| formula | space group | case | method | electron work function [eV] |
|---|---|---|---|---|
| Sm5Ag2Sb | I4/mcm | (102) facet | r2SCAN+rVV10 | 3.2 |
| ErRh3Be2 | Imma | (001) surface | DFT-PBEsol | 4.3 |
| MnCo5Ga6 | Immm | (100) surface | DFT (r2SCAN) | 4.7 |
| CuInPb2 | P4/nmm | (103) facet | DFT (r2SCAN) | 3.9 |
| SnGe2 | P-3m1 | (01-13) surface | DFT (r2SCAN) | 4.6 |
| ScTaAl2 | I4/mmm | (100) facet | DFT (r2SCAN) | 3.8 |
| RhIrO4 | Cmmm | (010) facet | DFT (r2SCAN) | 6.2 |
| CuAu5In | P21/m | (101) facet | DFT (r2SCAN) | 4.7 |
| Fe3Al2Si4 | Cmcm | (023) facet, NSP calculation | DFT (r2SCAN) | 4.5 |
| Bi2Hf5N4 | P-3m1 | (0001) surface | r2SCAN+rVV10 | 3.8 |
| IrSiAsP | P21/c | (100) facet | DFT (r2SCAN) | 5.1 |
| Pt2Ti13N12 | R-3m | (0001) facet | DFT (r2SCAN) | 4.3 |
| La3GeSe2 | Immm | (001) facet | DFT (r2SCAN) | 2.4 |
| MoGeSi | P4/nmm | (001) facet | DFT (r2SCAN) | 4.5 |
| WPt2 | Immm | (013) facet | DFT-PBEsol | 5.3 |
| VW4Ge2Si | I4/mcm | (210) surface | DFT (r2SCAN) | 4.6 |
| Fe3Pt | Pm-3n | (110) facet | DFT (r2SCAN) | 3.8 |
| CaGa4 | C2/m | (10-1) facet | DFT (r2SCAN) | 4.0 |
| ScHf2Ge3 | Pnma | (230) facet | DFT (r2SCAN) | 4.2 |
| Mn3B | Cmcm | (011) surface | DFT (r2SCAN) | 4.7 |
| Sr2Ca3LaCu2Zn4Si6 | C2/m | (13-2) facet | DFT (r2SCAN) | 3.5 |
| PdPt3Hg4 | P4/mmm | (221) facet | DFT-PBEsol | 4.7 |
| UTaC2 | Pnma | (102) facet | DFT (r2SCAN) | 3.0 |
| Zr3Au2N2 | R-3m | (0001) surface | DFT (r2SCAN) | 3.7 |